{"formula": "bare Ru(0001)", "case": "H2O adsorbed on a full inhibitor layer of hexafluoroacetylacetone (enol) (bound by Hhfac → C5HO2F6* + ½ H2; 2.5 per nm²), 1.57 nm² cell", "xc": "transition-state theory on r2SCAN+rVV10", "remark": "this method missed its lab check on layers' densities and losses; includes a rearrangement of the surface", "Arrhenius activation energy of molecular desorption (250 °C) [eV]": 0.68, "log10 of the prefactor of molecular desorption in s⁻¹ (250 °C)": 17.0, "log10 of the rate constant of molecular desorption in s⁻¹ (150 °C)": 8.9, "log10 of the rate constant of molecular desorption in s⁻¹ (250 °C)": 10.5, "log10 of the rate constant of molecular desorption in s⁻¹ (350 °C)": 11.5, "log10 of the rate constant of molecular desorption in s⁻¹ (450 °C)": 12.3}
{"formula": "amorphous In-Zn mixed oxide with a molar In-to-Zn ratio of 1:3", "case": "O atom (bonded to 4 Zn; 3.59 Å from the defect) at an O vacancy holding one H (charge +1; as H on metal; the missing O was bonded to 1 In and 3 Zn; nearest metals Zn at 1.9 Å, Zn at 2.0 Å, In at 2.3 Å, Zn at 2.4 Å and Zn at 3.1 Å)", "xc": "HSE06 on r2SCAN geometries", "remark": "such values missed their lab check; a learned potential made the glass", "quadrupole coupling C_Q of ¹⁷O [MHz]": -1.35}
{"formula": "an isolated pair of neutral Mn atoms", "case": "lowest electronic state found, the interaction energy over the bare nuclei's repulsion", "xc": "scalar-relativistic r2SCAN", "remark": "not checked against measurements", "screening function (1.8 Å apart)": 0.000316, "screening function (2 Å apart)": 0.000172, "screening function (2.2 Å apart)": 4.12e-07, "screening function (2.4 Å apart)": -0.000126}
{"formula": "H_i close to the Si(001)–Al2O3 boundary", "case": "0.2 Å into the Si from interface 2, the lower (001) face of Si against Al2O3, bonded to 1 O at charge +1, bonded to 1 Si at charge -1", "xc": "HSE", "remark": "one site in one model; one charge is only metastable; not converged with the cell's size; its depth differs with its charge; this method missed its lab check; includes rebonding", "vertical level above valence band of Si (charge 0 to +1) [eV]": 0.09, "relaxation energy after the vertical transition (charge 0 to +1) [eV]": 1.07, "mass-weighted displacement ΔQ between the charge states (+1/0) [amu^½ Å]": 13.0}
{"formula": "F⁻-induced Si–O bond scission in the SiO2 model cluster Si(OH)F2-OSiH3 in water", "case": "3 additional explicit H₂O, etchant at 1 mol L⁻¹, alternative pathway (associative) rather than the lowest found", "xc": "ωB97M-V/C-PCM//B3LYP-D4", "remark": "this method missed its lab check; rough, as a constrained structure stands in for a saddle", "Gibbs energy barrier at 25 °C (largest rise from the reactants or any minimum reached first) [kJ/mol]": 82.1}
{"formula": "Cu", "sg": "#225", "case": "tensile loading in the [110] direction, uniaxial stress state", "xc": "r²SCAN", "transverse strain (perpendicular to the load and to [001], at 10% tensile strain) [%]": 2.6}
{"formula": "O in place of one N atom 2.4 Å below the N-terminated ε-TaN(10-11) surface", "xc": "r2SCAN+rVV10 on rescaled rev-vdW-DF2 geometries", "remark": "the same calculation in rev-vdW-DF2 missed its lab check on pure metals; metastable, as the impurity lies lower away from the site", "substitution energy (O taken from gaseous H2O minus H2, N returned to gaseous NH3 minus 3/2 H2) [eV]": 0.40, "segregation energy (from the like site 4.8 Å deep, negative if this site is favored) [eV]": -0.02}
{"formula": "OH-terminated amorphous SiO2 (4.1 OH nm⁻²)", "case": "phenylphosphonic acid adsorbed, 1.45 nm² surface unit cell", "xc": "rev-vdW-DF2//r2SCAN+rVV10", "remark": "not checked against measurements; one patch of a glass that a learned potential made; the slab has a lower form", "molecular adsorption energy (negative if bound) [eV]": -1.58}
{"formula": "gas-phase dissociative ionization e⁻ + ZnCl2(PMe3) → ZnCl2 + PMe3⁺ + 2 e⁻", "xc": "B2GP-PLYP-D3(BJ)//ωB97X-D3(BJ)", "remark": "not checked against measurements", "thermochemical threshold energy at 0 K [eV]": 8.79}
{"formula": "gaseous SnCl2(NH2)", "case": "name: amidodichlorotin", "xc": "binary-encounter-Bethe (BEB) theory on Hartree-Fock orbitals with an ωB97M-V threshold", "remark": "not checked against measurements", "total electron-impact ionization cross section at 10 eV [Å²]": 0.120, "total electron-impact ionization cross section at 12 eV [Å²]": 0.384, "total electron-impact ionization cross section at 15 eV [Å²]": 1.85, "total electron-impact ionization cross section at 20 eV [Å²]": 4.84, "total electron-impact ionization cross section at 30 eV [Å²]": 8.75, "total electron-impact ionization cross section at 50 eV [Å²]": 11.8}
{"formula": "amorphous HfO2 with a surface OH density of 6.7 nm⁻²", "case": "surface Hf atom (bonded to 7 O; 2.5 Å below the adsorbate-free surface's top heavy atom) beside reacted HCl (split into Cl (on Hf) and H (on O)), θ = 0.84 nm⁻²", "xc": "PBEsol ΔSCF on r2SCAN+rVV10 geometries", "remark": "its lab check passed, but had no case like this; one small patch, and a learned potential made the glass; its calibration, in a metal, may not carry over; other products may be lower; less sure for a transition metal in a compound", "core-level Hf 4f7/2 binding energy (from the vacuum level of the adsorbate-free surface, calibrated to one measured line) [eV]": 20.75}
{"formula": "a-In-Ga-Zn-O (In:Ga:Zn = 1:1:2) containing an H_i defect", "case": "N = 162 atoms, sample 8, EF − E_CBM = 0, with respect to ½H2", "xc": "r²SCAN", "remark": "a learned potential made the glass; the activation energy is too high, to judge by measurements", "lowest formation energy plus long-range migration barrier (charge +1) [eV]": 0.02}
{"formula": "underdense amorphous InGaZnO4 of density 5.53 g/cm³", "case": "O atom (bonded to 3 In and 1 Zn; 3.23 Å from the defect) at an O vacancy (charge 0; the missing O was bonded to 2 In and 1 Zn; nearest metals In at 1.6 Å, In at 1.9 Å, Zn at 3.4 Å, Zn at 3.4 Å and Zn at 3.5 Å)", "xc": "r²SCAN", "remark": "such values missed their lab check; a learned potential made the glass", "quadrupole coupling C_Q of ¹⁷O [MHz]": -1.44, "field-gradient asymmetry η": 0.45}
{"formula": "TaP (tantalum phosphide)", "sg": "#109", "case": "isolated [100] wire in vacuum, 0.98 nm in diameter,, 16 atoms/cell, cell formula Ta8P8", "xc": "r²SCAN", "share of the bulk's bonds lost in the ideal cut (bonds of up to 3.03 Å) [%]": 23, "share of undercoordinated atoms in the ideal cut [%]": 62}
{"formula": "wurtzite Al0.67Sc0.33N with B on 16.7% of the cation sites", "case": "stress-free, one quasi-random Al24Sc16B8N48 cell, single domain", "xc": "LDA", "remark": "not checked against measurements", "piezoelectric constant e33 [C/m²]": 2.87, "piezoelectric constant e31 [C/m²]": -0.74, "piezoelectric constant e15 [C/m²]": -0.21, "piezoelectric constant e31,f of a clamped film [C/m²]": -2.79}
{"formula": "Ir(111), with a quarter layer of O in fcc hollows (2×2)", "case": "C atom (in C10H10Co2O4; bonded to O and Co, and to Ir of the surface) of reacted dicobalt hexacarbonyl tert-butylacetylene (split into C10H10Co2O4 (on Ir), CO (on Ir and O) and CO2 (with O from the slab, with no bond to the surface)), coverage 0.98 per nm²", "xc": "RPBE ΔSCF on r2SCAN+rVV10 geometries", "remark": "its lab check passed, but had no case like this; other products may be lower", "core-level C 1s binding energy (from the Fermi level, calibrated to one measured line) [eV]": 285.53}